Simulation summary

When Hf2SiC [#194] is calculated with r2SCAN, the density is 10.67 g/cm³, the energy above competing phases is 126 meV/atom, the cohesive energy is 7.10 eV/atom and the states at Fermi level is 0.34 per eV per atom.
When the cadmium diarsenide (211) surface [#98] is calculated with r2SCAN+rVV10 (remark: may be polar), the surface energy is 0.8 J/m2.
We ran r2SCAN on the scandium copper gallium germanide Sc16Cu32Ga15Ge [#229] and found that its magnetic moment is 0.0 μB/atom.
When a neutral missing O atom (VO) in lanthanum molybdenum oxide La5Mo2O12 [#12] (O-rich) is calculated with r2SCAN, the formation energy is 5.3 eV.
When the ordered Bi2Te1.5S1.5 (0001) surface [#160] is calculated with r2SCAN+rVV10, the surface energy is 0.2 J/m2.
Experimentally, CdTe (F-43m) has a band gap of 1.45 eV (bulk) and a density of 5.86 g/cm³ (300 K). When zinc-blende CdTe [F-43m] is calculated with r2SCANh, the calculated least direct gap is 1.65 eV, the density is 5.66 g/cm³ and the energy above competing phases is -357 meV/atom.
When BaNb2V2O11 [R-3m] is calculated with r2SCAN, the density is 3.96 g/cm³, the energy above competing phases is -15 meV/atom and the cohesive energy is 6.35 eV/atom.
We ran r2SCAN on Pd23AuSb12Te12 [#146] and found that its shear modulus is 27 GPa and its Young's modulus is 74 GPa.